At the N12 level, CuAl2AsS2 (I-4m2) shows a frequency of the lowest Γ-point optical mode (negative values denote imaginary frequencies) of 75.48 cm-1. According to SOGGA, polonium dioxide (No. 225) (+2% (001) biaxial strain) has a frequency of the lowest Γ-point optical mode (negative values denote imaginary frequencies) of 92.04 cm-1. According to PET-MAD-S 1.6 (machine-learned potential), ZrCuGa2 (P4/mmm) (at 1.5 GPa) has a frequency of the lowest Γ-point optical mode (negative values denote imaginary frequencies) of 81.43 cm-1. According to PBEsol, SnGe2SiS8 (P-4) has a frequency of the lowest Γ-point optical mode (negative values denote imaginary frequencies) of 57.97 cm-1, a mean electronic dielectric constant ε$_∞$ of 5.987, a n$_{avg}$ (long-wavelength limit, mean over directions) of 2.447 and a birefringence Δn (n$_e$ − n$_o$) of 0.080. According to HSE06, Y2CuAu (Fm-3m) (on the lattice of Y2CuGa) has a frequency of the lowest Γ-point optical mode (negative values denote imaginary frequencies) of 54.08 cm-1. At the MACE-MPA-0+D3(BJ) (machine-learned potential) level, InGa$_7$Se$_6$S$_2$ (No. 156) (uniaxial [11$\bar{2}$0] strain of +2%, laterally clamped) shows a frequency of the lowest Γ-point optical mode (negative values denote imaginary frequencies) of 10.81 cm-1. According to PBEsol, Ba2AuP (R-3m) has a frequency of the lowest Γ-point optical mode (negative values denote imaginary frequencies) of 57.20 cm-1. At the r2SCAN level, intermetallic MgTaCo$_2$ (No. 123) (+1.6% (001) biaxial strain) shows a frequency of the lowest Γ-point optical mode (negative values denote imaginary frequencies) of 146.3 cm-1. According to r2SCAN, bismuth oxide (Bi$_4$O$_7$) (No. 2) (-1.5% (100) biaxial strain) has a frequency of the lowest Γ-point optical mode (negative values denote imaginary frequencies) of 53.25 cm-1, a mean electronic dielectric constant ε$_∞$ of 6.177 and a n$_{avg}$ (long-wavelength limit, mean over directions) of 2.485. According to HSE06, iron(II) sulfide (No. 194) has a frequency of the lowest Γ-point optical mode (negative values denote imaginary frequencies) of 162.0 cm-1. According to LDA, ScGe2 (Cmcm) has a frequency of the lowest Γ-point optical mode (negative values denote imaginary frequencies) of 89.70 cm-1. According to r2SCAN, intermetallic Ti$_4$MoWAl$_6$ (No. 12) has a frequency of the lowest Γ-point optical mode (negative values denote imaginary frequencies) of 119.7 cm-1. According to MACE-MPA-0 (machine-learned potential), intermetallic Ta$_2$V$_3$Ni (No. 166) has a frequency of the lowest Γ-point optical mode (negative values denote imaginary frequencies) of 82.80 cm-1. At the PBEsol level, Ga$_3$NPSb (No. 156) shows a frequency of the lowest Γ-point optical mode (negative values denote imaginary frequencies) of 44.34 cm-1, an electron-phonon coupling parameter of 0.664 and a conduction-electron mean free path at 300 K of 5.014 nm. According to HSE06, intermetallic TaCuNi (No. 194) has a frequency of the lowest Γ-point optical mode (negative values denote imaginary frequencies) of -63.31 cm-1. At the HSE06 level, Ti2WAl3 (Cmmm) shows a frequency of the lowest Γ-point optical mode (negative values denote imaginary frequencies) of 181.1 cm-1.